Calculated properties

At the B2GP-PLYP-D3(BJ)//ωB97X-D3(BJ) level, dissociative electron capture by gaseous Si(O)HBr to give Si(O)H + Br⁻ (remark: not checked against measurements) shows a thermodynamic threshold (T = 0 K) of 0.47 eV.
At the rev-vdW-DF2 level, the reaction NH2NH* → NH2* + NH* on Rh(211) (remark: not checked against measurements) shows a ΔE_rxn (species adsorbed separately) of -1.54 eV.
According to ωB97M-V/C-PCM//B3LYP-D4, the reaction of H3O⁺(aq) with the low-k SiOCH model cluster SiF3-CH3 that hydrolyzes the Si–C bond (explicit solvation by 4 further H2O, 1 mol dm⁻³ etchant, associative mechanism as an alternative to the lowest route found) (remark: this method missed its lab check; probably too high, as the hydronium must stay beside the bond) has an overall free-energy barrier ΔG‡ (25 °C, largest climb from the reactants or any earlier minimum) of 187.2 kJ mol⁻¹.
According to r2SCAN+rVV10//rev-vdW-DF2, an adlayer of NH2 on Al-terminated γ-TiAl(110) (1.37 nm² cell) (remark: not checked against measurements; the surface itself rearranges; the slab's lower magnetic state isn't used) has an E_f per adsorbate at 5.8 nm⁻² (average, referenced to NH3(g) and H2(g)) of -0.86 eV and an E_f per adsorbate at 8.8 nm⁻² (average, referenced to NH3(g) and H2(g)) of -0.78 eV.
According to r2SCAN+rVV10, the reaction Al-O + HF → Al-F + H-O of one molecule with one Al-O bond in amorphous-phase Al2O3 (one bond selected for low E_TS, r = 1.85 Å, CN(attacked Al) = 5 O, CN(leaving O) = 3 Al, θ(Al–O–Al) = 92° and 145° relative to the bond) (remark: a learned potential made the glass; the attacked bond doesn't fully break) has a ZPE correction to the TS energy (relative to the gas-phase molecule and the empty glass) of 0.03 eV and a reaction-energy zero-point correction ΔZPE (free gas and pristine glass as reference) of 0.11 eV.
According to r2SCAN+rVV10, the reaction Ru(tmm)(CO)3 → C7H5O3Ru* + H* (by C-H scission; Ru(tmm)(CO)3 = tricarbonyl(trimethylenemethane)ruthenium) at a full inhibitor layer of butanal (bound by butanal → C4H7O* + ½ H2; 3.8 per nm²), less one molecule per cell, on bare ruthenium(0001) (cell footprint 1.57 nm²) (remark: an unconfirmed saddle; the inhibitors move aside, over an unknown barrier) has a C–H distance between the reacting atoms in the transition state of 1.46 Å, a H–Ru distance between the reacting atoms in the transition state of 1.66 Å and a C–Ru distance between the reacting atoms in the transition state of 2.09 Å.
According to harmonic transition-state theory on optB88-vdW//rev-vdW-DF2, the reaction Mo(N(CH3)2)2(NH)* → Mo(N(CH3)2)2N* + H* on Mo/N-terminated β-Mo2N(001) (remark: the same calculation in rev-vdW-DF2 missed its lab check on barriers) has a log10(k_f/s⁻¹) at 200 °C of 7.6, a log10(k_f/s⁻¹) at 300 °C of 8.6, a log10(k_f/s⁻¹) at 400 °C of 9.4 and a base-10 logarithm of the per-site reverse rate constant in s⁻¹ at 300 °C and unit coverages of 3.1.
According to PBEsol in Quantum ESPRESSO on r2SCAN+rVV10 geometries, a shorted capacitor of wurtzite AlN (0001) between Rh(111) electrodes (8 cation planes thick, fcc Rh strained to fit the film, abrupt single-domain model) (remark: not checked against measurements) has an out-of-plane internal field E_int in the film (positive if parallel to the polarization) of -0.3 MV/cm.
According to DFT (PBEsol), Si substituting for Hf in amorphous HfO2 sandwiched between Pt(111) electrodes (3.2 angstrom from the electrode's outer atomic plane at interface no. 1, inside non-crystalline HfO2, bonding partners 6 O, 9.9×10¹³ per square centimetre) (remark: one site in one model) has a number of electrons the electrode gains from the defect, from Bader analysis of -0.03 and an atoms-in-molecules (AIM) net charge on the silicon atom of 3.21 e.
At the r2SCAN + SOC level, L21 Rh2CuSn (r2SCAN-relaxed structure) shows a v_F (Fermi-surface average) of 7.07 ×10⁵ m/s.
At the r2SCAN molecular dynamics level, the C recoil in SiC [F-43m, no. 216] (T = 0 K, N = 184 atoms, CN = 4 (Si), PKA direction [-0.08 -1 -0.75], 33° off the PKA→Si bond vector, impact parameter b = 0.5 Å to C 3.0 Å ahead) shows a maximum PKA displacement at a recoil energy of 11.9 eV of 1.23 Å, a maximum PKA displacement at a recoil energy of 14.3 eV of 1.48 Å, a maximum PKA displacement at a recoil energy of 17.2 eV of 2.02 Å, a maximum PKA displacement at a recoil energy of 20.6 eV of 2.90 Å, a maximum PKA displacement at a recoil energy of 24.8 eV of 3.23 Å and a maximum PKA displacement at a recoil energy of 27.1 eV of 3.74 Å.
At the transition-state theory on r2SCAN+rVV10 level, H2 adsorbed on a full inhibitor layer of aniline (bound by aniline → C6H6N* + ½ H2; 2.6 per nm²) on bare molybdenum(110) (cell footprint 1.54 nm²) (remark: this method missed its lab check on layers' densities and losses) shows a log10(A_des / s⁻¹) for molecular desorption at 250 °C of 12.3, a log10 of the rate constant for non-dissociative desorption in s⁻¹ at 150 °C of 12.6, a log10 of the rate constant for non-dissociative desorption in s⁻¹ at 250 °C of 12.6, a log10 of the rate constant for non-dissociative desorption in s⁻¹ at 350 °C of 12.5 and a log10 of the rate constant for non-dissociative desorption in s⁻¹ at 450 °C of 12.4.
At the rev-vdW-DF2//r2SCAN+rVV10 level, the reaction GeH2* → GeH* + H* (decomposition of an adsorbed fragment; the group's H moves to a surface Si atom that is two bonds from its site) bridging the two atoms of one dimer (Si and Si) on otherwise clean Si(001)-2×1 (2.36 nm² cell) (remark: not checked against measurements; the path was followed in a higher electronic state) shows a reaction energy (ΔE_rxn) of -0.33 eV.
At the PBEsol ΔSCF on r2SCAN geometries level, a defect pair of substitutional P on the Si site and substitutional P on the Si site in beta-Si3N4 (charge -2, atom: P with 2 N at 1.79 to 1.80 Å and 1 Si at 2.23 Å, part of the defect) (remark: such values missed their lab check, which had only other elements) shows a ΔE_B(P 2p) relative to P_Si (q = +1) of -6.17 eV.
According to LAK on r2SCAN geometries, an O atom (bonded to 2 In and 2 Ga; 2.67 Å from the defect) at an O vacancy holding one H (charge -1; as H on metal; the missing O was bonded to 1 In, 1 Ga and 1 Zn; nearest metals In at 1.9 Å, Ga at 2.1 Å, Zn at 2.1 Å, Ga at 2.8 Å and Ga at 3.2 Å) in InGaZnO4 with an amorphous structure (remark: such values missed their lab check; a learned potential made the glass; it may ionize in a larger cell; metals trap two of the electrons, and in HSE06 such forms are almost never as stable as charge +1) has a ¹⁷O quadrupolar coupling constant C_Q of 2.41 MHz.
According to optB88-vdW//r2SCAN+rVV10, the reaction [C3H7O]* + HfCl4 → Cl* + [C3H7O]HfCl3 at a full inhibitor layer of isopropanol (bound by iPrOH → C3H7O* + ½ H2; 4.0 per nm²) on bare tungsten(110) (cell footprint 1.48 nm²) (remark: not checked against measurements) has a ΔE_r for forming the adsorbed products from the non-interacting reactants of -1.05 eV.
According to LAK on r2SCAN geometries, an O atom (bonded to 3 In and 1 Zn; 3.22 Å from the defect) at interstitial H (charge -1; as a hydroxyl; nearest metals Zn at 2.4 Å, Zn at 2.5 Å, In at 2.7 Å, Zn at 2.8 Å and Zn at 3.3 Å) in amorphous 1:1:2 indium-gallium-zinc oxide (remark: such values missed their lab check; a learned potential made the glass; metals trap two of the electrons, and in HSE06 such forms are almost never as stable as charge +1; includes a lasting rearrangement of the glass) has a ¹⁷O quadrupolar coupling constant C_Q of 1.43 MHz.
At the RPBE + Boltzmann transport with electron-phonon scattering level, fluorite-type NbH2 (remark: the same calculation in r2SCAN missed its lab check on Hall coefficients for a constant mean free path) shows an ordinary low-field Hall coefficient R_H at 295 K (negative for electrons) of -1.79 ×10⁻¹⁰ m³/C and a phonon-limited Hall mobility μ_H at 295 K of 14 cm2/V·s.
According to PBEsol on rescaled r2SCAN geometries, NiSi2 [Fm-3m, no. 225] (remark: not checked against measurements) has an area-normalized bulk ballistic conductance G_bal/A along [1-21] at room temperature of 0.608 ×10¹⁵ S/m².
According to DD-r2SCAN, Mg on Si's site next to Sn on Si's site in alpha-quartz SiO2 [P3221] (net spin 2 μB at charge +2 and 1 μB at charge +1, in a metastable form at charge +1) (remark: it has rearranged away from the named sites; the same atoms are lower as another defect; such barriers missed their lab check, and real ones can be far lower) has a hole capture barrier from Marcus theory (initial charge state +1) of 0.03 eV.
At the PBEsol on HSE06 geometries level, the mean line of the regular In atoms inside the amorphous In3GaZn2O8 in a stack of amorphous In3GaZn2O8 with an amorphous HfO2 overlayer (remark: one small model of the interface) shows a site-to-site standard deviation of the initial-state In 3d binding energy shift of 0.20 eV.
At the DFT-LDA level, perovskite SrTiO3 with 1 Al for Ti and 1 Nb for Ti in 8 formula units (lowest arrangement found, stress-free, space group Pm, pseudocubic axes a ≤ b ≤ c) (remark: not checked against measurements; omits the quantum motion that keeps real SrTiO3 non-polar; includes local shifts around the defects) shows a mean Ti polar displacement along the a axis of 0.018 Å, a b component of the average Ti polar displacement of 0.019 Å and an average Ti polar off-centering along c of 0.000 Å.
According to r2SCAN+rVV10 + transition-state theory with a kT/h prefactor, a Si dangling bond (backed by three Si, a model of the Pb1 centre) near the interface of SiO2 on Si(001) (model 2) (1.1 Å into the Si from interface 2, total charge 0, reaction: Si• + H2 → Si-H + H) (remark: one path at one site in one model; the released atom ends up bonded, not free; the same calculation in HSE06 missed its lab check) has a base-10 logarithm of the zero-point-corrected forward rate in s⁻¹ at 125 °C of 1.8, a base-10 logarithm of the zero-point-corrected forward rate in s⁻¹ at 400 °C of 6.6, a log10 of the ZPE-corrected reverse rate constant in s⁻¹ at 125 °C of 6.9 and a log10 of the ZPE-corrected reverse rate constant in s⁻¹ at 400 °C of 9.6.
According to RPBE on rescaled rev-vdW-DF2 geometries, one platinum atom incorporated on the aluminum sublattice of CoAl at 4.1 Å below the Al/Co-terminated (110) face (remark: the same calculation in rev-vdW-DF2 missed its lab check on pure metals; run without spin, though it may be magnetic) has a substitutional energy of Pt at the Al site (μ_Pt and μ_Al from the pure solids) of 1.72 eV.
At the HSE06 + Boltzmann transport with a constant relaxation time level, Pt3Ga [P4/mbm, no. 127] (r2SCAN-relaxed structure) (remark: the same calculation in r2SCAN missed its lab check on Hall coefficients for a constant mean free path; the mean Hall coefficient's sign depends on the scattering that is assumed) shows an ordinary low-field Hall coefficient R_H for B ∥ a at 295 K (negative for electrons) of 1.02 ×10⁻¹⁰ m³/C, an ordinary Hall resistivity per unit field ρ_H/B at 295 K for weak B along c (negative for electron-like conduction) of 2.31 ×10⁻¹⁰ m³/C and a direction-averaged ordinary low-field Hall coefficient R_H at 295 K (negative for electrons) of 1.45 ×10⁻¹⁰ m³/C.
At the PBE0-D3(BJ)//ωB97X-D3(BJ) level, the electron-induced dipolar dissociation of gaseous TaF5(CO) into F⁻ and TaF4(CO)⁺ (remark: not checked against measurements) shows a thermodynamic threshold (T = 0 K) of 9.85 eV.
At the HSE06 on r2SCAN geometries level, an O atom (bonded to 1 In, 1 Ga and 1 Zn at 1.83 to 2.08 Å) in amorphous In-Ga-Zn oxide (In:Ga:Zn = 1:1:4) (defect-free, quenched sample 1) (remark: such values missed their lab check; a learned potential made the glass; the sign means little, as η is near 1) shows a ¹⁷O quadrupolar coupling constant C_Q of 4.49 MHz.
According to hybrid DFT (HSE06), Al-doped wurtzite Ga0.75Sc0.25N with Al on 50% of cation sites (cell and ions relaxed to zero stress, one Al24Sc12Ga12N48 SQS cell, single ferroelectric domain) (remark: not checked against measurements) has a piezoelectric tensor component e33 of 1.98 C/m², a piezoelectric tensor component e31 of -0.63 C/m², a piezoelectric tensor component e15 of -0.27 C/m² and an effective piezoelectric stress coefficient e31,f of a clamped film of -1.59 C/m².
According to rev-vdW-DF2, an atomic H adlayer on Si-terminated C49-TiSi2(021) (a < c < b) (1.36 nm² of surface per periodic cell) has a Φ at 0.7 adsorbates per nm² of 4.88 eV, a mean net charge per adsorbate from Bader analysis, coverage 0.7 per nm² of -0.62 e, a Φ at 2.2 adsorbates per nm² of 4.73 eV, a mean net charge per adsorbate from Bader analysis, coverage 2.2 per nm² of -0.62 e, a Φ at 3.7 adsorbates per nm² of 4.57 eV and a mean net charge per adsorbate from Bader analysis, coverage 3.7 per nm² of -0.63 e.
At the ωB97M-V//ωB97X-D3(BJ) level, anion dissociation (BOCl2⁻ → BOCl + Cl⁻, gas phase) (remark: not checked against measurements) shows a ΔE_diss(0 K) of 1.63 eV.
At the harmonic transition-state theory on RPBE//rev-vdW-DF2 level, the reaction NH3* → NH2* + H* on Ir(111) precovered with 7.8 NH per nm² (1.03 nm² cell) shows a base-10 logarithm of the per-site reverse rate constant in s⁻¹ at 300 °C and unit coverages of 5.9 and a log10 of the reactive uptake coefficient at 300 °C, excluding site blocking by the layer of -14.8.
At the rev-vdW-DF2//r2SCAN+rVV10 level, the etch step ClF3(g) → Cl (on 1 Co and 1 Si) + 3 F (each on 1 Si) (ClF3 breaking its Cl-F bond) on CoSi2(111) (clean, Si-Co-Si termination) (simulation cell with a 1.10 nm² cross-section parallel to the surface) (remark: not checked against measurements; other bonds change too) shows a reaction energy ΔE_r from the isolated reactants to the product of -11.01 eV.